Computed values

Q: What does harmonic transition-state theory on rev-vdW-DF2 give for the reaction N2H4* → 2 NH2* on Ru(10-15) precovered with 2.4 Me-amd per nm² (1.69 nm² cell, Me-amd: N,N'-dimethylacetamidinate) (remark: this method missed its lab check on clean surfaces' barriers)?
A: The log10(k1/s⁻¹), forward step, T = 200 °C is 10.2, the log10(k1/s⁻¹), forward step, T = 300 °C is 10.7, the log10(k1/s⁻¹), forward step, T = 400 °C is 11.1 and the log₁₀(k_−1/s⁻¹), reverse step, per site with θ = 1 for each reacting adsorbate, T = 300 °C is -8.9.

Q: What does harmonic transition-state theory on rev-vdW-DF2 give for the formation of Ir(CH2CHCH2)2* and CH2CHCH2* from Ir(CH2CHCH2)3* on iridium (211) precovered with CO at an areal density of 7.7 × 10¹⁴ cm⁻² (lateral cell area: 1.82 nm²) (remark: this method missed its lab check on clean surfaces' barriers; may be too fast, as any rise to the separated fragments isn't counted)?
A: The log10(k1/s⁻¹), forward step, T = 200 °C is 8.8, the log10(k1/s⁻¹), forward step, T = 300 °C is 9.4 and the log10(k1/s⁻¹), forward step, T = 400 °C is 9.8.

Q: What does harmonic transition-state theory on optB88-vdW//rev-vdW-DF2 give for the bond-breaking step MoOCl4* → MoOCl3* + Cl* on aluminum-precovered molybdenum (110), 14.3 Al nm⁻² (lateral cell area: 1.12 nm²) (remark: the same calculation in rev-vdW-DF2 missed its lab check on clean surfaces' barriers; it may split as it lands; may be too fast, as any rise to the separated fragments isn't counted)?
A: The log10(k1/s⁻¹), forward step, T = 200 °C is 10.0, the log10(k1/s⁻¹), forward step, T = 300 °C is 10.4 and the log10(k1/s⁻¹), forward step, T = 400 °C is 10.7.

Task: estimate the harmonic transition-state theory on r²SCAN+rVV10//rev-vdW-DF2 result for the bond-breaking step RhCl(PF3)2* → Rh(PF3)2* + Cl* on aluminum-precovered rhodium (111), 11.4 Al nm⁻² (lateral cell area: 1.57 nm²) (remark: the same calculation in rev-vdW-DF2 missed its lab check on clean surfaces' barriers; the surface itself rearranges; the layer rearranges into a lower form than its reference; an adsorbed state may be short-lived; it may split as it lands; counts from the reactant's rearranged layer; the top may be too high, as its layer is in a higher form than the reactant's; the search may have missed a lower arrangement of the layer; the slab's lower magnetic state isn't used; may be too fast, as any rise to the separated fragments isn't counted).
Answer: log10(k1/s⁻¹), forward step, T = 200 °C 11.6, log10(k1/s⁻¹), forward step, T = 300 °C 11.7 and log10(k1/s⁻¹), forward step, T = 400 °C 11.9

Task: estimate the harmonic transition-state theory on rev-vdW-DF2 result for the reaction Si3H8* → SiH3SiHSiH3* + H* on Si-terminated C54-TiSi2(111) precovered with 3.9 (Cp) per nm² (lateral cell area: 1.82 nm²) (remark: this method missed its lab check on clean surfaces' barriers; it may split as it lands; the layer has a lower arrangement that the search missed; the surface itself rearranges; the layer rearranges into a higher form than its reference, and a lower one may exist; the barrier may be too low, as DFT didn't follow the whole path).
Answer: log10(k1/s⁻¹), forward step, T = 200 °C -10.3, log10(k1/s⁻¹), forward step, T = 300 °C -6.5 and log10(k1/s⁻¹), forward step, T = 400 °C -3.9